First-principles data

SiO2(101) (α-cristobalite, 4.9 single silanols/nm²), band of the Si-O stretch of OH bonded to Si (mixed with the motion of the slab's own bonds; 3 modes per cell) at the reacting site after the step Mo(CO)6 → Mo(CO)5* + CO, 1.6 nm² per periodic cell by r2SCAN+rVV10 (remark: such values missed their lab check in r2SCAN+rVV10; the product may have lower forms) -> intensity-weighted average harmonic wavenumber 951 cm-1, vibrational wavenumber in the harmonic approximation with hydrogen exchanged for deuterium 940 cm-1